We ran scalar-relativistic CCSD(T) on an isolated pair of neutral Ne and Zn atoms (lowest electronic state found, relative to the separate atoms) (remark: not checked against measurements) and found that its pair interaction energy at an interatomic distance of 0.45 Å is 807.8 eV, its pair interaction energy at an interatomic distance of 0.5 Å is 591.2 eV, its pair interaction energy at an interatomic distance of 0.6 Å is 337.9 eV, its pair interaction energy at an interatomic distance of 0.7 Å is 205.9 eV, its pair interaction energy at an interatomic distance of 0.8 Å is 129.5 eV and its pair interaction energy at an interatomic distance of 0.9 Å is 79.40 eV.
When an isolated pair of neutral Sr and Ba atoms (lowest electronic state found, relative to the separate atoms) is calculated with scalar-relativistic PBE0 (remark: not checked against measurements), the pair interaction energy at an interatomic distance of 2.4 Å is 3.035 eV, the pair interaction energy at an interatomic distance of 2.6 Å is 1.823 eV, the pair interaction energy at an interatomic distance of 2.8 Å is 1.154 eV, the pair interaction energy at an interatomic distance of 3 Å is 0.767 eV, the pair interaction energy at an interatomic distance of 3.25 Å is 0.534 eV and the pair interaction energy at an interatomic distance of 3.5 Å is 0.324 eV.
When the chromium–zinc neutral-atom pair in isolation (lowest electronic state found, relative to the separate atoms) is calculated with scalar-relativistic Hartree-Fock (remark: not checked against measurements), the pair interaction energy at an interatomic distance of 1.2 Å is 41.54 eV, the pair interaction energy at an interatomic distance of 1.3 Å is 28.04 eV, the pair interaction energy at an interatomic distance of 1.4 Å is 19.07 eV, the pair interaction energy at an interatomic distance of 1.5 Å is 13.21 eV, the pair interaction energy at an interatomic distance of 1.6 Å is 9.289 eV and the pair interaction energy at an interatomic distance of 1.8 Å is 4.711 eV.
We ran scalar-relativistic MP2 on the iodine–bismuth neutral-atom pair in isolation (lowest electronic state found, relative to the separate atoms) (remark: not checked against measurements; lacks spin-orbit coupling, which matters here) and found that its pair interaction energy at an interatomic distance of 1.2 Å is 168.5 eV, its pair interaction energy at an interatomic distance of 1.3 Å is 113.0 eV, its pair interaction energy at an interatomic distance of 1.4 Å is 76.76 eV, its pair interaction energy at an interatomic distance of 1.5 Å is 52.40 eV, its pair interaction energy at an interatomic distance of 1.6 Å is 35.65 eV and its pair interaction energy at an interatomic distance of 1.8 Å is 15.71 eV.
We ran scalar-relativistic LDA on the sulfur–bromine neutral-atom pair in isolation (lowest electronic state found, relative to the separate atoms) (remark: not checked against measurements) and found that its pair interaction energy at an interatomic distance of 1.8 Å is -2.186 eV and its pair interaction energy at an interatomic distance of 2 Å is -3.593 eV.
When the silicon–cesium neutral-atom pair in isolation (lowest electronic state found, relative to the separate atoms) is calculated with scalar-relativistic Hartree-Fock (remark: not checked against measurements), the pair interaction energy at an interatomic distance of 0.6 Å is 854.5 eV, the pair interaction energy at an interatomic distance of 0.7 Å is 523.1 eV, the pair interaction energy at an interatomic distance of 0.8 Å is 331.1 eV, the pair interaction energy at an interatomic distance of 0.9 Å is 221.1 eV, the pair interaction energy at an interatomic distance of 1 Å is 154.4 eV and the pair interaction energy at an interatomic distance of 1.1 Å is 110.6 eV.
We ran scalar-relativistic r²SCAN on an isolated neutral Mo–Mo atom pair (lowest electronic state found, relative to the separate atoms) (remark: not checked against measurements) and found that its pair interaction energy at an interatomic distance of 0.3 Å is 10531.0 eV, its pair interaction energy at an interatomic distance of 0.35 Å is 7160.9 eV, its pair interaction energy at an interatomic distance of 0.4 Å is 5082.5 eV, its pair interaction energy at an interatomic distance of 0.45 Å is 3563.2 eV, its pair interaction energy at an interatomic distance of 0.5 Å is 2564.8 eV and its pair interaction energy at an interatomic distance of 0.6 Å is 1442.5 eV.
We ran scalar-relativistic ωB97M-V on the palladium–hafnium neutral-atom pair in isolation (lowest electronic state found, relative to the separate atoms) (remark: not checked against measurements) and found that its pair interaction energy at an interatomic distance of 0.8 Å is 638.5 eV, its pair interaction energy at an interatomic distance of 0.9 Å is 375.6 eV and its pair interaction energy at an interatomic distance of 1 Å is 225.4 eV.
When the phosphorus–iridium neutral-atom pair in isolation (lowest electronic state found, relative to the separate atoms) is calculated with scalar-relativistic LDA (remark: not checked against measurements), the pair interaction energy at an interatomic distance of 0.6 Å is 889.0 eV, the pair interaction energy at an interatomic distance of 0.7 Å is 523.3 eV and the pair interaction energy at an interatomic distance of 0.8 Å is 317.3 eV.
When an isolated pair of neutral P and Kr atoms (lowest electronic state found, relative to the separate atoms) is calculated with scalar-relativistic LDA (remark: not checked against measurements), the pair interaction energy at an interatomic distance of 1.1 Å is 74.63 eV, the pair interaction energy at an interatomic distance of 1.2 Å is 49.81 eV, the pair interaction energy at an interatomic distance of 1.3 Å is 32.99 eV, the pair interaction energy at an interatomic distance of 1.4 Å is 21.79 eV, the pair interaction energy at an interatomic distance of 1.5 Å is 14.39 eV and the pair interaction energy at an interatomic distance of 1.6 Å is 9.531 eV.
When the phosphorus–sulfur neutral-atom pair in isolation (lowest electronic state found, relative to the separate atoms) is calculated with scalar-relativistic ωB97M-V (remark: not checked against measurements), the pair interaction energy at an interatomic distance of 1.5 Å is 0.410 eV, the pair interaction energy at an interatomic distance of 1.6 Å is -2.352 eV and the pair interaction energy at an interatomic distance of 1.8 Å is -4.513 eV.
When the phosphorus–arsenic neutral-atom pair in isolation (lowest electronic state found, relative to the separate atoms) is calculated with scalar-relativistic PBE0 (remark: not checked against measurements), the pair interaction energy at an interatomic distance of 1.8 Å is -3.449 eV and the pair interaction energy at an interatomic distance of 2 Å is -4.181 eV.
We ran scalar-relativistic MP2 on the argon–niobium neutral-atom pair in isolation (lowest electronic state found, relative to the separate atoms) (remark: not checked against measurements) and found that its pair interaction energy at an interatomic distance of 2.4 Å is 0.264 eV, its pair interaction energy at an interatomic distance of 2.6 Å is 0.061 eV and its pair interaction energy at an interatomic distance of 2.8 Å is -0.002 eV.
When the oxygen–cesium neutral-atom pair in isolation (lowest electronic state found, relative to the separate atoms) is calculated with scalar-relativistic PBE0 (remark: not checked against measurements), the pair interaction energy at an interatomic distance of 0.5 Å is 867.9 eV, the pair interaction energy at an interatomic distance of 0.6 Å is 496.4 eV, the pair interaction energy at an interatomic distance of 0.7 Å is 303.1 eV, the pair interaction energy at an interatomic distance of 0.8 Å is 190.4 eV, the pair interaction energy at an interatomic distance of 0.9 Å is 117.6 eV and the pair interaction energy at an interatomic distance of 1 Å is 70.66 eV.
We ran scalar-relativistic MP2 on the silicon–scandium neutral-atom pair in isolation (lowest electronic state found, relative to the separate atoms) (remark: not checked against measurements) and found that its pair interaction energy at an interatomic distance of 0.45 Å is 909.0 eV, its pair interaction energy at an interatomic distance of 0.5 Å is 675.4 eV, its pair interaction energy at an interatomic distance of 0.6 Å is 403.5 eV, its pair interaction energy at an interatomic distance of 0.7 Å is 263.1 eV, its pair interaction energy at an interatomic distance of 0.8 Å is 178.9 eV and its pair interaction energy at an interatomic distance of 0.9 Å is 118.3 eV.
When an isolated pair of neutral Be and O atoms (lowest electronic state found, relative to the separate atoms) is calculated with scalar-relativistic CCSD(T) (remark: not checked against measurements), the pair interaction energy at an interatomic distance of 0.4 Å is 171.7 eV, the pair interaction energy at an interatomic distance of 0.45 Å is 129.2 eV, the pair interaction energy at an interatomic distance of 0.5 Å is 100.5 eV, the pair interaction energy at an interatomic distance of 0.6 Å is 63.53 eV, the pair interaction energy at an interatomic distance of 0.7 Å is 36.22 eV and the pair interaction energy at an interatomic distance of 0.8 Å is 18.21 eV.
We ran scalar-relativistic LDA on the carbon–krypton neutral-atom pair in isolation (lowest electronic state found, relative to the separate atoms) (remark: not checked against measurements) and found that its pair interaction energy at an interatomic distance of 0.125 Å is 10178.7 eV, its pair interaction energy at an interatomic distance of 0.15 Å is 7334.2 eV, its pair interaction energy at an interatomic distance of 0.2 Å is 4217.4 eV, its pair interaction energy at an interatomic distance of 0.25 Å is 2704.2 eV, its pair interaction energy at an interatomic distance of 0.3 Å is 1851.8 eV and its pair interaction energy at an interatomic distance of 0.35 Å is 1282.7 eV.
We ran scalar-relativistic ωB97M-V on the phosphorus–iodine neutral-atom pair in isolation (lowest electronic state found, relative to the separate atoms) (remark: not checked against measurements) and found that its pair interaction energy at an interatomic distance of 0.25 Å is 8373.4 eV, its pair interaction energy at an interatomic distance of 0.3 Å is 5592.6 eV, its pair interaction energy at an interatomic distance of 0.35 Å is 3837.6 eV, its pair interaction energy at an interatomic distance of 0.4 Å is 2696.1 eV, its pair interaction energy at an interatomic distance of 0.45 Å is 1956.4 eV and its pair interaction energy at an interatomic distance of 0.5 Å is 1463.4 eV.
We ran scalar-relativistic ωB97M-V on the rubidium–yttrium neutral-atom pair in isolation (lowest electronic state found, relative to the separate atoms) (remark: not checked against measurements) and found that its pair interaction energy at an interatomic distance of 2.2 Å is 3.386 eV, its pair interaction energy at an interatomic distance of 2.4 Å is 1.796 eV, its pair interaction energy at an interatomic distance of 2.6 Å is 0.976 eV, its pair interaction energy at an interatomic distance of 2.8 Å is 0.530 eV, its pair interaction energy at an interatomic distance of 3 Å is 0.283 eV and its pair interaction energy at an interatomic distance of 3.25 Å is 0.141 eV.
We ran scalar-relativistic MP2 on the potassium–titanium neutral-atom pair in isolation (lowest electronic state found, relative to the separate atoms) (remark: not checked against measurements) and found that its pair interaction energy at an interatomic distance of 0.7 Å is 324.8 eV, its pair interaction energy at an interatomic distance of 0.8 Å is 195.6 eV, its pair interaction energy at an interatomic distance of 0.9 Å is 122.8 eV, its pair interaction energy at an interatomic distance of 1 Å is 83.12 eV, its pair interaction energy at an interatomic distance of 1.1 Å is 57.41 eV and its pair interaction energy at an interatomic distance of 1.2 Å is 39.23 eV.
When the potassium–lead neutral-atom pair in isolation (lowest electronic state found, relative to the separate atoms) is calculated with scalar-relativistic Hartree-Fock (remark: not checked against measurements; lacks spin-orbit coupling, which matters here), the pair interaction energy at an interatomic distance of 1.6 Å is 23.87 eV, the pair interaction energy at an interatomic distance of 1.8 Å is 12.74 eV, the pair interaction energy at an interatomic distance of 2 Å is 6.912 eV, the pair interaction energy at an interatomic distance of 2.2 Å is 3.592 eV, the pair interaction energy at an interatomic distance of 2.4 Å is 1.557 eV and the pair interaction energy at an interatomic distance of 2.6 Å is 0.347 eV.
When the helium–lanthanum neutral-atom pair in isolation (lowest electronic state found, relative to the separate atoms) is calculated with scalar-relativistic Hartree-Fock (remark: not checked against measurements), the pair interaction energy at an interatomic distance of 0.35 Å is 675.3 eV, the pair interaction energy at an interatomic distance of 0.4 Å is 491.2 eV, the pair interaction energy at an interatomic distance of 0.45 Å is 369.3 eV, the pair interaction energy at an interatomic distance of 0.5 Å is 283.1 eV, the pair interaction energy at an interatomic distance of 0.6 Å is 172.0 eV and the pair interaction energy at an interatomic distance of 0.7 Å is 107.0 eV.
We ran scalar-relativistic MP2 on the sulfur–cobalt neutral-atom pair in isolation (lowest electronic state found, relative to the separate atoms) (remark: not checked against measurements; less sure, as one determinant describes the pair poorly) and found that its pair interaction energy at an interatomic distance of 0.35 Å is 2293.6 eV and its pair interaction energy at an interatomic distance of 1.8 Å is -2.109 eV.
We ran scalar-relativistic ωB97M-V on the fluorine–neon neutral-atom pair in isolation (lowest electronic state found, relative to the separate atoms) (remark: not checked against measurements) and found that its pair interaction energy at an interatomic distance of 0.3 Å is 961.3 eV, its pair interaction energy at an interatomic distance of 0.35 Å is 664.4 eV, its pair interaction energy at an interatomic distance of 0.4 Å is 467.7 eV, its pair interaction energy at an interatomic distance of 0.45 Å is 333.0 eV, its pair interaction energy at an interatomic distance of 0.5 Å is 240.0 eV and its pair interaction energy at an interatomic distance of 0.6 Å is 129.7 eV.
When the nitrogen–manganese neutral-atom pair in isolation (lowest electronic state found, relative to the separate atoms) is calculated with scalar-relativistic r²SCAN (remark: not checked against measurements), the pair interaction energy at an interatomic distance of 0.9 Å is 29.86 eV, the pair interaction energy at an interatomic distance of 1 Å is 15.38 eV, the pair interaction energy at an interatomic distance of 1.1 Å is 6.951 eV, the pair interaction energy at an interatomic distance of 1.2 Å is 2.053 eV, the pair interaction energy at an interatomic distance of 1.3 Å is -0.593 eV and the pair interaction energy at an interatomic distance of 1.4 Å is -1.957 eV.
We ran scalar-relativistic ωB97M-V on the neon–tin neutral-atom pair in isolation (lowest electronic state found, relative to the separate atoms) (remark: not checked against measurements) and found that its pair interaction energy at an interatomic distance of 0.5 Å is 988.1 eV, its pair interaction energy at an interatomic distance of 0.6 Å is 559.1 eV, its pair interaction energy at an interatomic distance of 0.7 Å is 337.4 eV, its pair interaction energy at an interatomic distance of 0.8 Å is 215.4 eV, its pair interaction energy at an interatomic distance of 0.9 Å is 141.1 eV and its pair interaction energy at an interatomic distance of 1 Å is 89.14 eV.
We ran scalar-relativistic Hartree-Fock on an isolated pair of neutral La and Hg atoms (lowest electronic state found, relative to the separate atoms) (remark: not checked against measurements) and found that its pair interaction energy at an interatomic distance of 2.6 Å is 1.311 eV, its pair interaction energy at an interatomic distance of 2.8 Å is 0.660 eV and its pair interaction energy at an interatomic distance of 3 Å is 0.345 eV.
We ran scalar-relativistic ωB97M-V on the potassium–tungsten neutral-atom pair in isolation (lowest electronic state found, relative to the separate atoms) (remark: not checked against measurements; lacks spin-orbit coupling, which matters here) and found that its pair interaction energy at an interatomic distance of 2.8 Å is -1.141 eV.
We ran scalar-relativistic LDA on the tin–xenon neutral-atom pair in isolation (lowest electronic state found, relative to the separate atoms) (remark: not checked against measurements) and found that its pair interaction energy at an interatomic distance of 0.35 Å is 9720.5 eV, its pair interaction energy at an interatomic distance of 0.4 Å is 6809.7 eV, its pair interaction energy at an interatomic distance of 0.45 Å is 4916.7 eV, its pair interaction energy at an interatomic distance of 0.5 Å is 3633.3 eV, its pair interaction energy at an interatomic distance of 0.6 Å is 2041.6 eV and its pair interaction energy at an interatomic distance of 0.7 Å is 1206.0 eV.
We ran scalar-relativistic MP2 on the sulfur–tellurium neutral-atom pair in isolation (lowest electronic state found, relative to the separate atoms) (remark: not checked against measurements) and found that its pair interaction energy at an interatomic distance of 1.6 Å is 8.487 eV, its pair interaction energy at an interatomic distance of 1.8 Å is 0.335 eV, its pair interaction energy at an interatomic distance of 2 Å is -2.772 eV and its pair interaction energy at an interatomic distance of 2.2 Å is -3.544 eV.
When the copper–gallium neutral-atom pair in isolation (lowest electronic state found, relative to the separate atoms) is calculated with scalar-relativistic Hartree-Fock (remark: not checked against measurements), the pair interaction energy at an interatomic distance of 0.25 Å is 9297.3 eV, the pair interaction energy at an interatomic distance of 0.3 Å is 6070.9 eV, the pair interaction energy at an interatomic distance of 0.35 Å is 4102.7 eV, the pair interaction energy at an interatomic distance of 0.4 Å is 2756.9 eV, the pair interaction energy at an interatomic distance of 0.45 Å is 1914.1 eV and the pair interaction energy at an interatomic distance of 0.5 Å is 1375.6 eV.
We ran scalar-relativistic MP2 on the lithium–yttrium neutral-atom pair in isolation (lowest electronic state found, relative to the separate atoms) (remark: not checked against measurements) and found that its pair interaction energy at an interatomic distance of 0.1 Å is 8118.3 eV, its pair interaction energy at an interatomic distance of 0.125 Å is 5621.3 eV, its pair interaction energy at an interatomic distance of 0.15 Å is 4067.9 eV, its pair interaction energy at an interatomic distance of 0.2 Å is 2352.8 eV, its pair interaction energy at an interatomic distance of 0.25 Å is 1513.3 eV and its pair interaction energy at an interatomic distance of 0.3 Å is 1048.5 eV.